Simulation summary

crystal	system	functional	remark	result
reaction Ir(CH2CHCHCH2)(Cp)* → Ir(Cp)* + CH2CHCHCH2* on Ir(100)	-	harmonic transition-state theory on optB88-vdW//rev-vdW-DF2	the same calculation in rev-vdW-DF2 missed its lab check on barriers; the path may rise further; only an estimate, as no saddle converged	lg(k_fwd/s⁻¹) at 200 °C -3.3; lg(k_fwd/s⁻¹) at 300 °C -0.4; lg(k_fwd/s⁻¹) at 400 °C 1.6; log10 of the reverse rate coefficient in s⁻¹ per surface site at 300 °C, for unit coverages of the reacting species -37.7; log10 of the reactive sticking probability at 300 °C -5.1
NH₃(ads) → NH₂(ads) + H(ads) on Mo(321) at a NH precoverage of 14.4 nm⁻²	1.11 nm² cell	harmonic transition-state theory on optB88-vdW//rev-vdW-DF2	the same calculation in rev-vdW-DF2 missed its lab check on clean surfaces' barriers; the search may have missed a lower arrangement of the layer	lg(k_fwd/s⁻¹) at 200 °C 8.1; lg(k_fwd/s⁻¹) at 300 °C 8.9; lg(k_fwd/s⁻¹) at 400 °C 9.4; log10 of the reverse rate coefficient in s⁻¹ per surface site at 300 °C, for unit coverages of the reacting species -2.9
the reaction Hf(CH3O)(MeCp)2* → Hf(MeCp)2* + CH3O* on Hf/N-terminated HfN(100)	-	harmonic transition-state theory on rev-vdW-DF2	this method missed its lab check on barriers	lg(k_fwd/s⁻¹) at 200 °C 2.6; lg(k_fwd/s⁻¹) at 300 °C 4.5; lg(k_fwd/s⁻¹) at 400 °C 5.8; log10 of the reverse rate coefficient in s⁻¹ per surface site at 300 °C, for unit coverages of the reacting species 5.0
dissociation of adsorbed SiF₄ into adsorbed SiF₃ and adsorbed F on Si-terminated MnP-type RhSi(011) (axes b < a < c) precovered with 15.2 Si atoms/nm²	1.58 nm² cell	harmonic transition-state theory on optB88-vdW//rev-vdW-DF2	the same calculation in rev-vdW-DF2 missed its lab check on clean surfaces' barriers	lg(k_fwd/s⁻¹) at 200 °C 3.0; lg(k_fwd/s⁻¹) at 300 °C 4.5; lg(k_fwd/s⁻¹) at 400 °C 5.6; log10 of the reverse rate coefficient in s⁻¹ per surface site at 300 °C, for unit coverages of the reacting species -0.8; log10 of the reactive sticking probability at 300 °C -7.6
dissociation of adsorbed SiCl₄ into adsorbed SiCl₃ and Cl on the F-covered, Si-terminated Mo₃Si(110) surface (14.8 F nm⁻²)	1.35 nm² cell	harmonic transition-state theory on RPBE//rev-vdW-DF2	the surface itself rearranges; the layer has a lower arrangement that the search missed; the barrier may be too high, as the path starts above the reactants' lowest state; the layer rearranges into a higher form than its reference, and a lower one may exist; may include a further rebuilding of the surface; no saddle was found on the path; the reactant is unbound in this method, so this means little	lg(k_fwd/s⁻¹) at 200 °C -25.0; lg(k_fwd/s⁻¹) at 300 °C -18.4; lg(k_fwd/s⁻¹) at 400 °C -13.7
elementary step SiCl₄* → SiCl₃* + Cl* on the Ir-precovered (19.1 per nm²) Si-terminated IrSi(011) surface, axes b < a < c	1.57 nm² cell	harmonic transition-state theory on r2SCAN+rVV10//rev-vdW-DF2	the same calculation in rev-vdW-DF2 missed its lab check on clean surfaces' barriers; the surface itself rearranges; may be too fast, as any rise to the separated fragments isn't counted	lg(k_fwd/s⁻¹) at 200 °C 9.8; lg(k_fwd/s⁻¹) at 300 °C 10.2; lg(k_fwd/s⁻¹) at 400 °C 10.5
the reaction Co(CH3CH(CH3)NCHCNCH(CH3)CH3)* → Co* + CH3CH(CH3)NCHCNCH(CH3)CH3* on Co/Si-terminated CoSi2(110)	-	harmonic transition-state theory on RPBE//rev-vdW-DF2	an earlier saddle may be higher	lg(k_fwd/s⁻¹) at 200 °C 10.4; lg(k_fwd/s⁻¹) at 300 °C 10.8; lg(k_fwd/s⁻¹) at 400 °C 11.0; log10 of the reverse rate coefficient in s⁻¹ per surface site at 300 °C, for unit coverages of the reacting species 6.3
the reaction Ni(CH2CHCH2)(Cp)* → Ni(CH2CHCH2)* + (Cp)* on Ni-terminated δ-Ni2Si(100) (axes b < a < c) precovered with 13.4 Si per nm²	1.05 nm² cell	harmonic transition-state theory on optB88-vdW//rev-vdW-DF2	the same calculation in rev-vdW-DF2 missed its lab check on clean surfaces' barriers; the surface itself rearranges; DFT didn't follow the whole path; may be too fast, as any rise to the separated fragments isn't counted	lg(k_fwd/s⁻¹) at 200 °C 7.7; lg(k_fwd/s⁻¹) at 300 °C 8.6; lg(k_fwd/s⁻¹) at 400 °C 9.3
reaction RhCp(CO)2* + O* → Rh(CO)2* + cyclo[CH(O)CHCHCHCH]* on Rh(211)	-	harmonic transition-state theory on RPBE//rev-vdW-DF2	a bond is so stretched that an adsorbate may be little more than its pieces; the barrier may be far too high, as the path may not begin at the reactant's lowest pose	log10 of the forward reaction rate per site in s⁻¹ at unit coverages and 200 °C -7.9; log10 of the forward reaction rate per site in s⁻¹ at unit coverages and 300 °C -4.2; log10 of the forward reaction rate per site in s⁻¹ at unit coverages and 400 °C -1.6
Al(CH₃)₂Cl* → Al(CH₃)₂* + Cl* on Al/Ni-terminated NiAl(110) with 3.0 (EtCp) per nm² already adsorbed	1.64 nm² cell	harmonic transition-state theory on optB88-vdW//rev-vdW-DF2	the same calculation in rev-vdW-DF2 missed its lab check on clean surfaces' barriers; it may split as it lands; getting through the layer probably has a higher barrier; may be too fast, as any rise to the separated fragments isn't counted	lg(k_fwd/s⁻¹) at 200 °C -1.4; lg(k_fwd/s⁻¹) at 300 °C 0.8; lg(k_fwd/s⁻¹) at 400 °C 2.4
Pt(CH₃)₂(CO)₂* + H* → Pt(CH₃)(CO)₂* + CH₄* on Pt(111)	-	harmonic transition-state theory on r2SCAN+rVV10//rev-vdW-DF2	the same calculation in rev-vdW-DF2 missed its lab check on barriers	log10 of the forward reaction rate per site in s⁻¹ at unit coverages and 200 °C 4.0; log10 of the forward reaction rate per site in s⁻¹ at unit coverages and 300 °C 5.7; log10 of the forward reaction rate per site in s⁻¹ at unit coverages and 400 °C 6.9
reaction (Cp)* → cyclo[CCHCHCHCH]* + H* on Al/Cu-terminated θ-CuAl2(101)	-	harmonic transition-state theory on optB88-vdW//rev-vdW-DF2	the same calculation in rev-vdW-DF2 missed its lab check on barriers	lg(k_fwd/s⁻¹) at 200 °C -1.4; lg(k_fwd/s⁻¹) at 300 °C 1.2; lg(k_fwd/s⁻¹) at 400 °C 3.0; log10 of the reverse rate coefficient in s⁻¹ per surface site at 300 °C, for unit coverages of the reacting species 2.9
SiH₄(a) → SiH₃(a) + H(a) on Si-terminated t-MoSi₂(112) predosed to a coverage of 4.8 Cl atoms/nm²	1.24 nm² cell	harmonic transition-state theory on RPBE//rev-vdW-DF2	the saddle has no imaginary mode on a rigid slab; the reactant is unbound in this method, so this means little	lg(k_fwd/s⁻¹) at 200 °C 4.0; lg(k_fwd/s⁻¹) at 300 °C 5.2; lg(k_fwd/s⁻¹) at 400 °C 6.0
SiH₄* → SiH₃* + H* on CoSi(100) (Co/Si-terminated) with 2.6 nm⁻² of preadsorbed acetylacetonate	1.56 nm² cell, acac: acetylacetonate	harmonic transition-state theory on r2SCAN+rVV10//rev-vdW-DF2	the same calculation in rev-vdW-DF2 missed its lab check on clean surfaces' barriers; the barrier may be too high, as the path starts above the reactants' lowest state; the slab's lower magnetic state isn't used	lg(k_fwd/s⁻¹) at 200 °C 9.0; lg(k_fwd/s⁻¹) at 300 °C 9.8; lg(k_fwd/s⁻¹) at 400 °C 10.3; log10 of the reverse rate coefficient in s⁻¹ per surface site at 300 °C, for unit coverages of the reacting species 11.8
reaction Ti(CH3)2Cp2* → Ti(CH3)Cp2* + CH3* on Si-terminated C54-TiSi2(111) precovered with 17.6 Ti per nm²	1.82 nm² cell	harmonic transition-state theory on rev-vdW-DF2	this method missed its lab check on clean surfaces' barriers; the program warned about an electronic state; it may split as it lands; a lower path, on which other bonds change too, may exist; only an estimate, as no saddle converged; may be too fast, as any rise to the separated fragments isn't counted	lg(k_fwd/s⁻¹) at 200 °C 9.6; lg(k_fwd/s⁻¹) at 300 °C 10.4; lg(k_fwd/s⁻¹) at 400 °C 11.0
reaction HCl* → Cl* + H* on Al-terminated γ-TiAl(110) precovered with 11.0 Cl per nm²	1.37 nm² cell	harmonic transition-state theory on optB88-vdW//rev-vdW-DF2	the same calculation in rev-vdW-DF2 missed its lab check on clean surfaces' barriers; the surface itself rearranges; the layer rearranges into a lower form than its reference; the layer has a lower arrangement that the search missed; counts from the reactant's rearranged layer; the top may be too high, as its layer is in a higher form than the reactant's; may include a further rebuilding of the surface; the layer is metastable	lg(k_fwd/s⁻¹) at 200 °C -13.6; lg(k_fwd/s⁻¹) at 300 °C -9.3; lg(k_fwd/s⁻¹) at 400 °C -6.2
AlH(CH₃)₂* + NiCl₂* -> AlH(CH₃)₂Cl* + NiCl* on Al-terminated Ni₂Al₃ (101̄1)	-	harmonic transition-state theory on optB88-vdW//rev-vdW-DF2	the same calculation in rev-vdW-DF2 missed its lab check on barriers	log10 of the forward reaction rate per site in s⁻¹ at unit coverages and 200 °C 8.3; log10 of the forward reaction rate per site in s⁻¹ at unit coverages and 300 °C 9.0; log10 of the forward reaction rate per site in s⁻¹ at unit coverages and 400 °C 9.4; log10 of the reverse rate coefficient in s⁻¹ per surface site at 300 °C, for unit coverages of the reacting species 8.4
reaction cyclo[C(CH3)(Si)CHCHCHCH]* → (MeCp)* + Si* on Si-terminated HfSi(210) (axes b < c < a)	-	harmonic transition-state theory on r2SCAN+rVV10//rev-vdW-DF2	the same calculation in rev-vdW-DF2 missed its lab check on barriers; the barrier may be too low, as DFT didn't follow the whole path	lg(k_fwd/s⁻¹) at 200 °C 10.2; lg(k_fwd/s⁻¹) at 300 °C 10.7; lg(k_fwd/s⁻¹) at 400 °C 11.1; log10 of the reverse rate coefficient in s⁻¹ per surface site at 300 °C, for unit coverages of the reacting species 2.3
the reaction Al(CH3CH(CH2)CH3)(N(CH3)2)* → Al(N(CH3)2)* + CH3CH(CH2)CH3* on Al-terminated D023-ZrAl3(110)	-	harmonic transition-state theory on optB88-vdW//rev-vdW-DF2	the same calculation in rev-vdW-DF2 missed its lab check on barriers	lg(k_fwd/s⁻¹) at 200 °C 3.6; lg(k_fwd/s⁻¹) at 300 °C 5.2; lg(k_fwd/s⁻¹) at 400 °C 6.3; log10 of the reverse rate coefficient in s⁻¹ per surface site at 300 °C, for unit coverages of the reacting species 10.4
the reaction SiH3N(CH3)2* → SiH2N(CH3)2* + H* on Si-terminated PtSi(011) (axes b < a < c) precovered with 3.8 N(CH3)2 per nm²	1.58 nm² cell	harmonic transition-state theory on optB88-vdW//rev-vdW-DF2	the same calculation in rev-vdW-DF2 missed its lab check on clean surfaces' barriers; may be too fast, as any rise to the separated fragments isn't counted	lg(k_fwd/s⁻¹) at 200 °C 9.3; lg(k_fwd/s⁻¹) at 300 °C 9.9; lg(k_fwd/s⁻¹) at 400 °C 10.3
surface reaction cyclo[C(CH₂CH₃)CH₂CH₂CH₂CH](ads) → cyclo[C(CH₂CH₃)CH₂CH₂CHCH](ads) + H(ads) on RuAl(110) with mixed Al/Ru termination	-	harmonic transition-state theory on r2SCAN+rVV10//rev-vdW-DF2	the same calculation in rev-vdW-DF2 missed its lab check on barriers; the slab's lower magnetic state isn't used	lg(k_fwd/s⁻¹) at 200 °C 11.0; lg(k_fwd/s⁻¹) at 300 °C 11.4; lg(k_fwd/s⁻¹) at 400 °C 11.7; log10 of the reverse rate coefficient in s⁻¹ per surface site at 300 °C, for unit coverages of the reacting species 5.4; log10 of the reactive sticking probability at 300 °C 0.0
RhCl₃* dissociation to RhCl₂* and Cl* on the Al/Rh-terminated RhAl(110) surface at a preadsorbed CH₃ coverage of 7.9 nm⁻²	1.01 nm² cell	harmonic transition-state theory on rev-vdW-DF2	this method missed its lab check on clean surfaces' barriers; an adsorbed state may be short-lived; may be too fast, as any rise to the separated fragments isn't counted	lg(k_fwd/s⁻¹) at 200 °C 7.7; lg(k_fwd/s⁻¹) at 300 °C 8.6; lg(k_fwd/s⁻¹) at 400 °C 9.2
reaction Al(N(CH3)2)(iPr-amd)* → Al(iPr-amd)* + N(CH3)2* on Al/Cu-terminated η2-CuAl(001) (axes b < c < a)	iPr-amd: N,N'-diisopropylacetamidinate	harmonic transition-state theory on r2SCAN+rVV10//rev-vdW-DF2	the same calculation in rev-vdW-DF2 missed its lab check on barriers	lg(k_fwd/s⁻¹) at 200 °C 0.7; lg(k_fwd/s⁻¹) at 300 °C 3.1; lg(k_fwd/s⁻¹) at 400 °C 4.7; log10 of the reverse rate coefficient in s⁻¹ per surface site at 300 °C, for unit coverages of the reacting species 9.3
reaction Ti(N(CH3)2)2Cl2* → Ti(N(CH3)2)2Cl* + Cl* on Si/Ti-terminated Ti5Si3(0001)	-	harmonic transition-state theory on r2SCAN+rVV10//rev-vdW-DF2	the same calculation in rev-vdW-DF2 missed its lab check on barriers; run without spin, with rev-vdW-DF2's change with spin added; the program warned about an electronic state; the barrier may be far too high, as the path may not begin at the reactant's lowest pose; it probably has a faster way to split	lg(k_fwd/s⁻¹) at 200 °C 6.9; lg(k_fwd/s⁻¹) at 300 °C 7.9; lg(k_fwd/s⁻¹) at 400 °C 8.5; log10 of the reverse rate coefficient in s⁻¹ per surface site at 300 °C, for unit coverages of the reacting species -4.5; log10 of the reactive sticking probability at 300 °C 0.0
the reaction Ru(Me-amd)2(CO)2* → Ru(Me-amd)(CO)2* + Me-amd* on Ru(0001) precovered with 15.7 Zn per nm²	1.59 nm² cell, Me-amd: N,N'-dimethylacetamidinate	harmonic transition-state theory on optB88-vdW//rev-vdW-DF2	the same calculation in rev-vdW-DF2 missed its lab check on clean surfaces' barriers; DFT didn't follow the whole path; may be too fast, as any rise to the separated fragments isn't counted	lg(k_fwd/s⁻¹) at 200 °C 4.9; lg(k_fwd/s⁻¹) at 300 °C 5.8; lg(k_fwd/s⁻¹) at 400 °C 6.5; log10 of the reactive sticking probability at 300 °C -6.4
SiH₄* dissociation to SiH₃* and H* on the Ni/Si-terminated NiSi(111) surface at a preadsorbed CH₂CHCH₂ coverage of 1.7 nm⁻²	1.16 nm² cell	harmonic transition-state theory on rev-vdW-DF2	this method missed its lab check on clean surfaces' barriers; it may split as it lands	lg(k_fwd/s⁻¹) at 200 °C 11.4; lg(k_fwd/s⁻¹) at 300 °C 11.5; lg(k_fwd/s⁻¹) at 400 °C 11.6
reaction Mo((CH3)3CN)2(N(CH3)2)2(NH3)* → Mo((CH3)3CN)2(N(CH3)2)2(NH2)* + H* on Mo/N-terminated β-Mo2N(001)	-	harmonic transition-state theory on optB88-vdW//rev-vdW-DF2	the same calculation in rev-vdW-DF2 missed its lab check on barriers; the program warned about an electronic state; a much lower path may exist	lg(k_fwd/s⁻¹) at 200 °C -10.2; lg(k_fwd/s⁻¹) at 300 °C -6.0; lg(k_fwd/s⁻¹) at 400 °C -3.0